r2SCAN+rVV10 with HSE06 band edges gives interstitial B in tetragonal MgZnSe₂ (magnesium zinc selenide) in No. 115 (ordered alloy) (remark: a lower state may be missing) a zero-phonon transition energy for hole capture by the q = 0 defect of 2.07 eV, a relaxation energy E_rel (hole capture, initial charge 0) of 0.97 eV and a free-to-bound emission linewidth at 300 K (hole capture in charge state 0) of 0.55 eV. transition-state theory on r2SCAN+rVV10 predicts that the ligand transfer O* + COF2 → O-COF* + F*, which hands F to a top Al atom (originally bonded to 3 O) on clean α-Al₂O₃(0001) surface (lateral cell area of 1.37 nm²) (remark: not checked against measurements; a barrierless path may exist; a higher saddle may lie on the way; the saddle covers only a later part of the step) has a base-10 logarithm of the forward rate constant in s⁻¹ at 150 °C, with the adsorbed state as the initial state of 9.3, a base-10 logarithm of the forward rate constant in s⁻¹ at 250 °C, with the adsorbed state as the initial state of 9.9 and a base-10 logarithm of the forward rate constant in s⁻¹ at 350 °C, with the adsorbed state as the initial state of 10.3. DFT (r2SCAN) predicts that an O atom (bonded to 3 In and 1 Zn; 3.36 Å from the defect) at interstitial H (charge +1; as a hydroxyl; nearest metals Zn at 2.5 Å, In at 2.6 Å, In at 2.6 Å, In at 3.3 Å and Zn at 3.4 Å) in amorphous In-Ga-Zn oxide (In:Ga:Zn = 4:1:1) (remark: not checked against measurements; a learned potential made the glass; without the cell's charged background, about 0.2 eV higher per unit of positive charge; with the core hole its sign may differ) has an initial-state ΔBE(O 1s) vs. the O mean in the defect-free film of 0.32 eV and an initial-state oxygen 1s core-electron binding energy minus that of the same atom without the defect of 0.04 eV. PW6B95-D3(BJ)//ωB97X-D3(BJ) predicts that the gas-phase reaction MoH2Cp2 + SiH(OSiH3)3 → MoH(Si(OSiH3)3)Cp2 + H2 (second reactant: a molecular model of a hydride; surface modeled: silica) (remark: not checked against measurements) has an activation enthalpy at 298 K relative to the separated reactants on the singlet surface of 162.1 kJ mol⁻¹. PBEsol on HSE06 geometries predicts that Tc incorporated on the Sn sublattice in rutile SnO₂ in No. 136 (charge +2, spin 1/2, about D2h symmetry, nucleus: Sn with 6 O at 2.04 to 2.14 Å, 3.21 Å from the atom with the most spin, mean of 2 alike) has a spin density integrated over the atom's Voronoi cell of 0.023 electrons. r2SCAN+rVV10 gives a polar Pca2_1 ZrO₂(001) slab between the Ti faces of two TiN(111) electrodes shorted together (8 cation planes thick, rock-salt TiN strained to fit the film, abrupt single-domain model, polarization counted from cubic fluorite, with 1/2 F added for each outermost cation at its top interface, polarized toward the top interface, at the interface that the polarization points toward) (remark: not checked against measurements) a surface density of contacts between the film's O and the electrode's Ti of 18.8 per nm², a shortest O(film)–Ti(electrode) distance of 2.01 Å, a mean contact distance d(O_film–Ti_electrode) of 2.17 Å, a surface density of contacts between the film's F and the electrode's Ti of 3.8 per nm², a shortest F(film)–Ti(electrode) distance of 2.14 Å and a mean contact distance d(F_film–Ti_electrode) of 2.16 Å. r2SCAN+rVV10 gives the reaction Hf(OH)* + 3 Cl* → Hf vacancy + HfCl3(OH)(g) at a top Hf atom (originally bonded to 4 O and 3 Cl) on Cl-terminated (1̄11) surface of monoclinic HfO₂ with 9.2 Cl atoms per nm² (lateral cell area of 1.31 nm²) (remark: not checked against measurements; a state may be metastable; includes the strain of a crowded layer; may include a rearrangement of the surface) a ΔE_des of the etch product of 2.83 eV. DFT (r2SCAN) gives a free-standing 2 nm diameter [111] nanowire of IrAl in Pm-3m (122 atoms per repeat, as Al61Ir61) a mean bond-length relaxation (d_relaxed − d_ideal)/d_ideal from the ideal cut of -0.5 % and a largest center-to-center distance between atoms across the nanowire of 19.2 Å. harmonic transition-state theory on optB88-vdW//rev-vdW-DF2 predicts that the reaction TaF5* → TaF4* + F* on Al-terminated Al3Ta(110) precovered with 2.9 C2H5 per nm² (1.4 nm² cell) (remark: the same calculation in rev-vdW-DF2 missed its lab check on clean surfaces' barriers) has a log10 k_fwd (s⁻¹) at 200 °C of 12.1, a log10 k_fwd (s⁻¹) at 300 °C of 12.2, a log10 k_fwd (s⁻¹) at 400 °C of 12.3, a log10 of the reverse rate constant in s⁻¹ at 300 °C, per site at unit coverages of 10.5 and a log10 of the unblocked reaction probability per gas-surface encounter at 300 °C (no blocking by the layer) of 0.0. RPBE on rescaled rev-vdW-DF2 geometries gives outward diffusion of S at the Cu(100) surface (1.7 S atoms/nm², from its most stable site 2.15 to 4.3 Å deep to that on the surface) (remark: not checked against measurements; the saddle leads to a state with a displaced host atom) a ZPE-uncorrected overall barrier of 0.08 eV. DFT (r2SCAN) predicts that a Zn atom (bonded to 4 O at 1.91 to 2.10 Å) in amorphous phase of In-Ga-Zn-O with 10:1:1 cation stoichiometry (defect-free quenched configuration #7) (remark: such values missed their lab check; a learned potential made the glass) has a C_Q(⁶⁷Zn) of 26.2 MHz and a quadrupole asymmetry parameter η of 0.55. r2SCAN+rVV10//rev-vdW-DF2 predicts that the reaction Rh(acac)3* → Rh(acac)2* + acac* on Rh(111) precovered with 3.8 CO per nm² (1.57 nm² cell, acac: acetylacetonate) (remark: the same calculation in rev-vdW-DF2 missed its lab check on clean surfaces' barriers; the energy of spin polarization is rev-vdW-DF2's; DFT didn't follow the whole path; the slab's lower magnetic state isn't used; the clean surface's value is doubtful) has a transition-state energy relative to that on the clean surface, both referenced to the gas phase of -0.21 eV. HSE06 on r2SCAN geometries gives an O atom (bonded to 4 In; 2.94 Å from the defect) at an O vacancy holding one H (charge +1; as H on metal; the missing O was bonded to 4 In; nearest metals In at 1.9 Å, In at 2.2 Å, In at 2.2 Å, In at 2.7 Å and In at 3.4 Å) in non-crystalline In₂O₃ (remark: such values missed their lab check; a learned potential made the glass) a ¹⁷O QCC (C_Q) of -1.15 MHz. hybrid DFT (HSE06) predicts that Ca on In's site in zinc-blende InSb in F-43m has a distance between Ca and its nearest neighbor Sb in the 0 charge state of 2.98 Å, an off-centre displacement of the Ca atom at charge 0 of 0.78 Å, a distance between Ca and its nearest neighbor Sb in the -1 charge state of 3.02 Å and an off-centre displacement of the Ca atom at charge -1 of 2.37 Å. hybrid DFT (HSE06) gives Ge on Al's site next to Si on Al's site in wurtzite AlN in P63mc (charge +1, spin 1/2, about Cs symmetry, nucleus: Al with 4 N at 1.88 to 1.90 Å, 3.13 Å from the atom with the most spin, mean of 2 alike) (remark: this charge is never the stable one; the isotropic part lacks core polarization) a ²⁷Al isotropic hyperfine coupling constant of -9.84 MHz and a ²⁷Al anisotropic hyperfine constant b (A∥ = a + 2b) of 0.36 MHz. hybrid DFT (HSE06) gives extra In atom at an interstitial site near the amorphous HfO₂/amorphous InGaZn₄O₇ interface (4.4 Å into the amorphous InGaZn4O7 from interface 1, bonded to 5 O at charge +3, Fermi level at the VBM of amorphous InGaZn4O7, against tetragonal In) (remark: one site in one model; includes a wider rearrangement of the stack; the defect moves or rebonds away from this site; not converged with the cell's size; a hybrid's energy for a metal is a doubtful reference; not checked against measurements) a formation energy for a defect charge of +3 of -6.02 eV.